DFT results

Calculations on the V-Ga-Ru compound VGaRu2 [No. 123] with r²SCAN yield a lowest zone-centre optic mode frequency (negative when imaginary) of 133.8 cm-1.
Calculations on TlInCd2F4Cl2 [I4mm] (at 1 GPa) with r²SCAN yield a lowest zone-centre optic mode frequency (negative when imaginary) of 42.96 cm-1, a mean high-frequency relative permittivity of 3.501 and an orientationally averaged refractive index in the long-wavelength limit of 1.871.
Calculations on the Ti-Pd-In compound TiPd2In [No. 225] with r²SCAN yield a lowest zone-centre optic mode frequency (negative when imaginary) of 88.72 cm-1.
With HSE, we obtain for CaCo2O6 (calcium cobalt oxide) [No. 162] (remark: doubtful: the result may have an error that comes from the set-up or the analysis) a lowest zone-centre optic mode frequency (negative when imaginary) of -1332 cm-1.
Calculations on the Au-Ag-Zn-Cd compound Au4Ag2ZnCd [No. 139] with GGA-PBEsol yield a lowest zone-centre optic mode frequency (negative when imaginary) of 56.54 cm-1.
Calculations on the Sc-Ni compound ScNi5 [No. 216] (+1.6% biaxial strain in (111), no Poisson relaxation) with r²SCAN yield a lowest zone-centre optic mode frequency (negative when imaginary) of 99.52 cm-1.
Calculations on L12 NiAu3 [Pm-3m] with HSE12s yield a lowest zone-centre optic mode frequency (negative when imaginary) of 89.56 cm-1.
Calculations on Ta2CN [No. 156] with r²SCAN yield a lowest zone-centre optic mode frequency (negative when imaginary) of 91.36 cm-1.
With DFT-LDA, we obtain for YGe3 [Pm-3m] a lowest zone-centre optic mode frequency (negative when imaginary) of 39.60 cm-1.
With LDA+U, we obtain for Rb3CuI2 [Immm] (+1.5% biaxial strain in the (001) plane, other dimensions held) a lowest zone-centre optic mode frequency (negative when imaginary) of 33.92 cm-1.
With GGA-PBEsol, we obtain for Ba2CuAuO4 (barium copper gold oxide) [No. 123] (ε_biax = -1% in the (100) plane) a lowest zone-centre optic mode frequency (negative when imaginary) of 70.90 cm-1.
Calculations on the Zr-Ta-Nb-Ru compound ZrTaNbRu3 [No. 99] with MACE-MPA-0 (machine-learned potential) yield a lowest zone-centre optic mode frequency (negative when imaginary) of 56.00 cm-1.
Calculations on InGaBAlP4 [No. 6] (-3.6% uniaxial strain parallel to [001]) with MACE-MPA-0 (machine-learned potential) yield a lowest zone-centre optic mode frequency (negative when imaginary) of 67.97 cm-1.
Calculations on BeZnSi2As4 [I-4] with N12 yield a lowest zone-centre optic mode frequency (negative when imaginary) of 98.94 cm-1.
Experiment gives unstrained Al2BaO4 (P63) a refractive index of 1.683 (at 589 nm). With r²SCAN+D3(BJ)-ATM, we obtain for paraelectric Al2BaO4 ([1-100]–[0001] shear strain: +3.6%) a lowest zone-centre optic mode frequency (negative when imaginary) of 50.62 cm-1, a mean high-frequency relative permittivity of 2.859 and an orientationally averaged refractive index in the long-wavelength limit of 1.691.
With DFT-LDA, we obtain for Sb2Se2Te [No. 166] a lowest zone-centre optic mode frequency (negative when imaginary) of 58.86 cm-1.
With PET-OMAD-S (machine-learned potential), we obtain for Zr2Si2TeSe [No. 99] (ε_biax = -1% in the (110) plane) a lowest zone-centre optic mode frequency (negative when imaginary) of 95.06 cm-1.
With DFT-LDA, we obtain for SrCaAg2 [Fm-3m] a lowest zone-centre optic mode frequency (negative when imaginary) of 57.82 cm-1.
Calculations on the Sr-Pd-Cd compound SrPdCd4 [No. 187] with PET-OMat-S (machine-learned potential) yield a lowest zone-centre optic mode frequency (negative when imaginary) of 38.40 cm-1.
With rVV10, we obtain for AgBrCl [No. 11] (+1% uniaxial strain parallel to [010]) a lowest zone-centre optic mode frequency (negative when imaginary) of 29.98 cm-1.
Calculations on Be5S4Te [No. 119] with GGA-PBEsol yield a lowest zone-centre optic mode frequency (negative when imaginary) of 93.90 cm-1, a mean high-frequency relative permittivity of 5.975, an orientationally averaged refractive index in the long-wavelength limit of 2.444 and a n_e − n_o of -0.028.
With SevenNet-0 (machine-learned potential), we obtain for CaSrS2O8 [No. 148] a lowest zone-centre optic mode frequency (negative when imaginary) of 44.59 cm-1.
Calculations on LiGaC (lithium gallium carbide) [No. 216] with GGA-PBEsol (remark: doubtful: two programs disagree under PBEsol) yield a lowest zone-centre optic mode frequency (negative when imaginary) of 436.6 cm-1, an isotropic average of the lattice thermal conductivity tensor at 300 K of 34.46 W m⁻¹ K⁻¹ and a directionally averaged lattice thermal conductivity at 300 K without isotope scattering of 42.49 W m⁻¹ K⁻¹.
With HSE, we obtain for the V-Cu compound V3Cu2 [No. 139] a lowest zone-centre optic mode frequency (negative when imaginary) of 116.8 cm-1.
With MACE-MPA-0 (machine-learned potential), we obtain for Sc2B2AlN5 [No. 160] a lowest zone-centre optic mode frequency (negative when imaginary) of -295.8 cm-1.
Calculations on the V-Mn compound V3Mn [No. 123] with HSE yield a lowest zone-centre optic mode frequency (negative when imaginary) of 201.1 cm-1.
With GGA-PBEsol, we obtain for the Ca-Pd-Zn-Al compound CaPd3ZnAl [No. 10] (fixed CaNi3ZnAl cell) a lowest zone-centre optic mode frequency (negative when imaginary) of 41.48 cm-1.
Calculations on Rb2KTlCl4 (rubidium potassium thallium chloride) [No. 10] (fixed Rb2KTlBr4 cell) with r²SCAN yield a lowest zone-centre optic mode frequency (negative when imaginary) of 16.07 cm-1, a mean high-frequency relative permittivity of 2.420 and an orientationally averaged refractive index in the long-wavelength limit of 1.556.
Calculations on BeCd3S3Te [No. 160] with GGA-PBEsol yield a lowest zone-centre optic mode frequency (negative when imaginary) of 44.75 cm-1.
With DFT-LDA, we obtain for PbS (lead sulfide) [No. 11] (external pressure of 1.5 GPa) a lowest zone-centre optic mode frequency (negative when imaginary) of 39.55 cm-1.
Calculations on Cu2Cs2Cl2IBr [No. 38] (+3% uniaxial strain parallel to [001]) with HSE yield a lowest zone-centre optic mode frequency (negative when imaginary) of 35.74 cm-1.
With DFT-LDA, we obtain for NiTe (nickel telluride) [No. 166] a lowest zone-centre optic mode frequency (negative when imaginary) of 86.41 cm-1.